DFT results

4H-silicon carbide, Pt substituting for Si, 4H polytype, charge +1, spin 1/2, on the hexagonal site of Si, about Cs symmetry, nucleus: C with 3 Si at 1.86 to 1.87 Å and 1 Pt at 2.07 Å, 2.07 Å from the atom with the most spin by PBEsol on HSE06 geometries → ¹³C isotropic hyperfine parameter a_iso 28.1 MHz, ¹³C anisotropic hyperfine parameter b (A∥ = a + 2b) 18.4 MHz, site spin magnetisation (Voronoi-cell integration) 0.200 electrons
diamond (carbon), Ag substitutional, charge +2, spin 1/2, about C3v symmetry, nucleus: C with 3 C at 1.47 to 1.50 Å and 1 Ag at 1.90 Å, 3.16 Å from the atom with the most spin, mean of 3 alike by PBEsol on HSE06 geometries → ¹³C isotropic hyperfine parameter a_iso 2.46 MHz, ¹³C anisotropic hyperfine parameter b (A∥ = a + 2b) 4.56 MHz, site spin magnetisation (Voronoi-cell integration) 0.035 electrons